First-principles data

When cubic BiNb₃ [Pm3̄n, No. 223] is calculated with r²SCAN, with independent particles, the film k at 193 nm is 2.44, the film RI at 193 nm is 1.81 and the film thickness required to reach an optical density of 3 at 193 nm is 43 nm.
We ran r²SCAN, with independent particles on cubic HfPt₆Sc [Fm3̄m, No. 225] and found that its film k at 193 nm is 2.07 and its film RI at 193 nm is 1.37.
When tetragonal GaNbO₆Sr₂ [I4/m, No. 87] is calculated with r²SCAN with the gap of HSE06, with independent particles, the film k at 193 nm is 1.23 and the film RI at 193 nm is 2.16.
When Hf3WN6 [Ia-3] is calculated with r²SCAN with the gap of HSE06, with independent particles, the film k at 193 nm is 1.48 and the film RI at 193 nm is 2.26.
When Na3Se4 [Pm] is calculated with r²SCAN+rVV10 with the gap of HSE06, with independent particles, the film k at 193 nm is 1.08 and the film RI at 193 nm is 2.24.
When tetragonal Nb₄O₁₀Ta₉ [P4/mmm, No. 123] is calculated with r²SCAN, with independent particles, the film k at 193 nm is 2.00, the film RI at 193 nm is 1.73 and the film thickness required to reach an optical density of 3 at 193 nm is 54 nm.
When monoclinic potassium gallium disulfide [C2/c, No. 15] is calculated with r²SCAN with the gap of HSE06, with independent particles, the film k at 193 nm is 1.15 and the film RI at 193 nm is 2.67.
When orthorhombic AcLa₇O₈Se₂Te₂ [Amm2, No. 38] is calculated with r²SCAN+rVV10 with the gap of HSE06, with independent particles, the film k at 193 nm is 1.21 and the film RI at 193 nm is 2.40.
We ran r²SCAN, with independent particles on Zr3O [P6322] and found that its film k at 193 nm is 2.05, its film RI at 193 nm is 1.19 and its film thickness required to reach an optical density of 3 at 193 nm is 54 nm.
When tetragonal BiGa₂Sb [I4̄2d, No. 122] is calculated with r²SCAN+rVV10, with independent particles, the film k at 193 nm is 2.22 and the film RI at 193 nm is 0.79.
When orthorhombic CHf₃N [Fddd, No. 70] is calculated with r²SCAN, with independent particles, the film k at 193 nm is 1.49 and the film RI at 193 nm is 2.21.
We ran r²SCAN, with independent particles on tetragonal Bi₄Nb₂₀O₁₃ [P4/mmm, No. 123] and found that its film k at 193 nm is 2.28, its film RI at 193 nm is 1.58 and its film thickness required to reach an optical density of 3 at 193 nm is 47 nm.
We ran r²SCAN with the gap of HSE06, with independent particles on orthorhombic BiO₃Y [Pnma, No. 62] and found that its film k at 193 nm is 1.38 and its film RI at 193 nm is 2.74.
We ran r²SCAN with the gap of HSE06, with independent particles on rhombohedral Ga₂N₂Sr [R3̄m, No. 166] and found that its film k at 193 nm is 1.76 and its film RI at 193 nm is 2.41.
We ran r²SCAN+rVV10 with the gap of HSE06, with independent particles on CdSnN2 [Pna21] and found that its film k at 193 nm is 1.07 and its film RI at 193 nm is 2.17.
When Hf4NbIrBi2 [I4/mcm] is calculated with r²SCAN, with independent particles, the film k at 193 nm is 2.61, the film RI at 193 nm is 1.97 and the film thickness required to reach an optical density of 3 at 193 nm is 40 nm.
When tetragonal B₄Os₄Sr [P4₂/n, No. 86] is calculated with r²SCAN, with independent particles, the film k at 193 nm is 2.00, the film RI at 193 nm is 1.79 and the film thickness required to reach an optical density of 3 at 193 nm is 53 nm.
We ran r²SCAN, with independent particles on Ta5Sn2Ge [Cmcm] and found that its film k at 193 nm is 2.39, its film RI at 193 nm is 2.17 and its film thickness required to reach an optical density of 3 at 193 nm is 44 nm.
We ran r²SCAN, with independent particles on HfTaAs2 [P-6m2] and found that its film k at 193 nm is 2.56, its film RI at 193 nm is 2.26 and its film thickness required to reach an optical density of 3 at 193 nm is 40 nm.
We ran r²SCAN, with independent particles on orthorhombic IrSiTa [Pnma, No. 62] and found that its film k at 193 nm is 2.24, its film RI at 193 nm is 2.38 and its film thickness required to reach an optical density of 3 at 193 nm is 46 nm.
When rhombohedral GaGe₃Ir₄ [R3, No. 146] is calculated with r²SCAN+rVV10, with independent particles, the film k at 193 nm is 2.52, the film RI at 193 nm is 2.80 and the film thickness required to reach an optical density of 3 at 193 nm is 40 nm.
When rhombohedral Bi₂F₄O [R3̄m, No. 166] is calculated with r²SCAN with the gap of HSE06, with independent particles, the film k at 193 nm is 0.73 and the film RI at 193 nm is 2.35.
When GaAlI4 [Pnna] is calculated with r²SCAN with the gap of HSE06, with independent particles, the film k at 193 nm is 1.12 and the film RI at 193 nm is 2.14.
We ran r²SCAN, with independent particles on Sc3NiH4 [P4/mmm] and found that its film k at 193 nm is 1.45 and its film RI at 193 nm is 1.40.